First-principles data

When monoclinic CaGaTaO5 in C2/c, #15 is calculated with r2SCAN meta-GGA, the mean nearest-neighbour (NN) distance of gallium for a coordination number of 4 is 1.829 Å. When In2GaAlAsSb3 in Cm is calculated with r2SCAN meta-GGA, the mean nearest-neighbour (NN) distance of gallium for a coordination number of 4 is 2.612 Å and the mean nearest-neighbour (NN) distance of indium for a coordination number of 4 is 2.781 Å. We ran r2SCAN meta-GGA on monoclinic InGaSe3 in Cc, #9 and found that its mean nearest-neighbour (NN) distance of gallium for a coordination number of 4 is 2.436 Å. We ran r2SCAN meta-GGA on monoclinic InGaAlP2As in Cm, #8 and found that its mean nearest-neighbour (NN) distance of gallium for a coordination number of 4 is 2.419 Å and its mean nearest-neighbour (NN) distance of indium for a coordination number of 4 is 2.555 Å. When Ca6Al3GaAs8 in P1 is calculated with r2SCAN meta-GGA, the mean nearest-neighbour (NN) distance of gallium for a coordination number of 4 is 2.485 Å. When monoclinic InGa3BAs5 in Cm, #8 is calculated with r2SCAN meta-GGA, the mean nearest-neighbour (NN) distance of gallium for a coordination number of 4 is 2.448 Å and the mean nearest-neighbour (NN) distance of boron for a coordination number of 4 is 2.182 Å. When monoclinic Ga3Al3As4Sb2 in Cm, #8 is calculated with r2SCAN meta-GGA, the mean nearest-neighbour (NN) distance of gallium for a coordination number of 4 is 2.520 Å. When monoclinic In5GaAlAsSb6 in Cm, #8 is calculated with r2SCAN meta-GGA, the mean nearest-neighbour (NN) distance of gallium for a coordination number of 4 is 2.670 Å and the mean nearest-neighbour (NN) distance of indium for a coordination number of 4 is 2.806 Å. We ran r2SCAN meta-GGA on monoclinic Ag2Ga2SSe3 in C2, #5 and found that its mean nearest-neighbour (NN) distance of gallium for a coordination number of 4 is 2.388 Å. When Mg4Pt3AuGa2 in C2 is calculated with r2SCAN meta-GGA, the mean nearest-neighbour (NN) distance of gallium for a coordination number of 4 is 2.511 Å. When monoclinic InGaAlSb3 in Cm, #8 is calculated with r2SCAN meta-GGA, the mean nearest-neighbour (NN) distance of gallium for a coordination number of 4 is 2.679 Å and the mean nearest-neighbour (NN) distance of indium for a coordination number of 4 is 2.808 Å. We ran HSE06 hybrid DFT on triclinic AlGaP2Te6Se2 in P1, #1 and found that its mean nearest-neighbour (NN) distance of gallium for a coordination number of 4 is 2.592 Å. We ran HSE06 hybrid DFT on monoclinic InAl3Ga3P4Sb3 in Cm, #8 and found that its mean nearest-neighbour (NN) distance of gallium for a coordination number of 4 is 2.506 Å and its mean nearest-neighbour (NN) distance of aluminum for a coordination number of 4 is 2.499 Å. When monoclinic In2GaAl2N5 in Cm, #8 is calculated with r2SCAN meta-GGA, the mean nearest-neighbour (NN) distance of gallium for a coordination number of 4 is 1.967 Å and the mean nearest-neighbour (NN) distance of indium for a coordination number of 4 is 2.147 Å. We ran r2SCAN meta-GGA on monoclinic ordered Al0.25Ga0.75O in C2, #5 and found that its mean nearest-neighbour (NN) distance of gallium for a coordination number of 4 is 2.030 Å and its mean nearest-neighbour (NN) distance of aluminum for a coordination number of 4 is 1.886 Å. We ran r2SCAN meta-GGA on monoclinic ScGa5N6 in Cm, #8 and found that its mean nearest-neighbour (NN) distance of gallium for a coordination number of 4 is 1.958 Å and its mean nearest-neighbour (NN) distance of scandium for a coordination number of 4 is 2.069 Å. When monoclinic Sr2AlGa3S4Se4 in Pm, #6 is calculated with r2SCAN meta-GGA, the mean nearest-neighbour (NN) distance of gallium for a coordination number of 4 is 2.357 Å and the mean nearest-neighbour (NN) distance of aluminum for a coordination number of 4 is 2.338 Å. When monoclinic InGaSb2Se2 in Pm, #6 is calculated with r2SCAN+D3(BJ), the mean nearest-neighbour (NN) distance of gallium for a coordination number of 4 is 2.524 Å. We ran r2SCAN meta-GGA on InGa2P3 in Cc and found that its mean nearest-neighbour (NN) distance of gallium for a coordination number of 4 is 2.372 Å. We ran r2SCAN meta-GGA on monoclinic Sr2Tl3GaP4 in Cm, #8 and found that its mean nearest-neighbour (NN) distance of gallium for a coordination number of 4 is 2.526 Å and its mean nearest-neighbour (NN) distance of thallium for a coordination number of 4 is 2.724 Å. When triclinic In2AlGa3P6 in P1, #1 is calculated with r2SCAN meta-GGA, the mean nearest-neighbour (NN) distance of gallium for a coordination number of 4 is 2.374 Å. When Cu2InGaS4 in I-4 is calculated with r2SCAN meta-GGA (remark: doubtful: two programs disagree under PBEsol), the mean nearest-neighbour (NN) distance of gallium for a coordination number of 4 is 2.302 Å. We ran r2SCAN+D3(BJ) on monoclinic InGa5Se6 in Cm, #8 and found that its mean nearest-neighbour (NN) distance of gallium for a coordination number of 4 is 2.463 Å and its mean nearest-neighbour (NN) distance of indium for a coordination number of 4 is 2.640 Å. We ran r2SCAN meta-GGA on monoclinic Ga4N3P in Cm, #8 and found that its mean nearest-neighbour (NN) distance of gallium for a coordination number of 4 is 2.061 Å.